Calculated properties

compound & system & theory & remark & result \\
\hline
InGaZnO$_4$ in a low-density amorphous state at 5.53 g/cm³ & O atom (bonded to 1 In, 1 Ga and 1 Zn; to 2 In, 1 Ga and 1 Zn without the defect; 3.47 Å from the defect) at an O vacancy holding two H (charge 0; as two H on metals; the missing O was bonded to 3 In and 1 Ga; nearest metals Ga at 1.9 Å, In at 2.3 Å, In at 2.4 Å, In at 2.8 Å and In at 3.6 Å) & r²SCAN & not checked against measurements; a learned potential made the glass; includes a lasting rearrangement of the glass; with the core hole its sign may differ & O 1s BE shift (initial state only) vs. mean O BE of the defect-free film -0.07 eV; O 1s binding energy shift in the initial-state approximation, relative to the same atom without the defect -0.40 eV \\
parallel bilayer of InSe in AbbA AbbA stacking & under a vertical pressure of 1 GPa, sites lettered from the bottom, anions in capitals & rev-vdW-DF2 & not checked against measurements; sensitive to the choice of valence shells & energy (enthalpy) relative to AbbA BccB stacking 155.64 meV per unit cell; perpendicular distance between facing atomic planes of neighbouring layers 3.577 Å \\
gaseous B2Br4 & name: diboron tetrabromide & binary-encounter-Bethe (BEB) theory on Hartree-Fock orbitals with an ωB97M-V threshold & not checked against measurements & maximum total electron-impact ionization cross section 18.3 Å²; electron energy E$_{max}$ at peak ionization cross section 64 eV \\
B + Sr system (two neutral atoms in free space) & lowest electronic state found, relative to the separate atoms & scalar-relativistic r²SCAN & not checked against measurements & interatomic potential at 0.125 Å 8973.9 eV; interatomic potential at 0.15 Å 6476.3 eV; interatomic potential at 0.2 Å 3746.2 eV; interatomic potential at 0.25 Å 2418.4 eV; interatomic potential at 0.3 Å 1663.9 eV; interatomic potential at 0.35 Å 1163.2 eV \\
In-Ga-Zn oxide (amorphous, 4:2:3 metal atomic ratio) & O atom (bonded to 2 In, 1 Ga and 1 Zn; 3.61 Å from the defect) at an O vacancy holding one H (charge +1; as H on metal; the missing O was bonded to 1 In, 1 Ga and 2 Zn; nearest metals Zn at 1.8 Å, Zn at 2.1 Å, In at 2.5 Å, Ga at 2.9 Å and Zn at 3.4 Å) & HSE06 on r²SCAN geometries & such values missed their lab check; a learned potential made the glass & ¹⁷O QCC (C_Q) -2.67 MHz \\
cyclo[CCHCHCHCH] adsorbed on Rh(111) precovered with 9.9 O per nm² & 1.01 nm² cell & rev-vdW-DF2 & the layer rearranges into a higher form than its reference, and a lower one may exist; the search may have missed a lower arrangement of the layer & Bader charge on the adsorbate (net) -0.02 e; change in work function due to adsorption -0.97 eV; maximum harmonic vibrational wavenumber of the adsorbate 3117 cm^-1 \\
a free-standing (0001) film of 8 cation layers cut from α (corundum, R-3c) Al2O3 & indexed on a 4.8 × 4.8 × 13.0 Å cell, with 1 × (O replaced by NH) on each face per 20 Å² cell & LDA on r²SCAN+rVV10 geometries & not checked against measurements & surface energy (mean of both faces, relative to the crystal and free NH3 and H2O at 0 K) 3.2 J/m^2; energy relative to the bulk α (corundum, R-3c) phase and free NH3 and H2O at 0 K 480.6 meV per cation; ΔE$_{rxn}$ of the bare slab with NH$_3$, evolving H$_2$O, per O exchanged for NH (negative if exothermic) 1.374 eV \\
In-Ga-Zn oxide (amorphous, 4:1:1 metal atomic ratio) & O atom (bonded to 3 In; 3.47 Å from the defect) at interstitial H (charge +1; as a hydroxyl; nearest metals In at 2.4 Å, In at 2.8 Å, In at 2.8 Å, In at 2.9 Å and Ga at 3.0 Å) & r²SCAN & not checked against measurements; a learned potential made the glass; without the cell's charged background, about 0.2 eV higher per unit of positive charge; with the core hole its sign may differ & O 1s BE shift (initial state only) vs. mean O BE of the defect-free film -0.50 eV; O 1s binding energy shift in the initial-state approximation, relative to the same atom without the defect 0.18 eV \\
Si–O bond cleavage in Si(OSiH$_3$)$_2$(OH)-OSiH$_3$ (a cluster model of SiO$_2$) by HF together with H$_3$O⁺ in aqueous solution & 3 further explicit waters, etchant at 1 mol/L, its parts already together, associative path & ωB97M-V/SMD//B3LYP-D4 & this method missed its lab check & electronic energy of the product complex relative to the isolated reactants -60.3 kJ/mol \\
a free-standing (010) film of 8 cation layers cut from non-polar orthorhombic (Pbcn) HfO2 & indexed on a 4.9 × 5.7 × 5.2 Å cell, bare & r²SCAN+rVV10 & not checked against measurements & average bond length d$_{avg}$ in cation layer 1 from the surface (mean of both sides of the slab) 2.037 Å; average bond length d$_{avg}$ in cation layer 2 from the surface (mean of both sides of the slab) 2.080 Å; average bond length d$_{avg}$ in cation layer 3 from the surface (mean of both sides of the slab) 2.081 Å; average bond length d$_{avg}$ in cation layer 4 from the surface (mean of both sides of the slab) 2.081 Å \\
wurtzite beryllia & Ni-for-Be substitution (Ni$_\text{Be}$) & HSE06 & - & Ni–O nearest-neighbour bond length for charge -2 1.83 Å; nickel displacement from the lattice site in the -2 charge state 0.44 Å \\
bare Ru(0001) & surface Ru atom (bonded to 9 Ru, and to O of the adsorbate; level with the adsorbate-free surface's top heavy atom) beside intact adsorbed EtCOOH, coverage 0.99 per nm² & RPBE ΔSCF on r²SCAN+rVV10 geometries & its lab check passed, but had no case like this & Fermi-referenced Ru 3d5/2 XPS binding energy calibrated to a single measured peak 279.87 eV; binding energy offset of the ruthenium 3d5/2 photoemission peak from the substrate's own peak -0.13 eV \\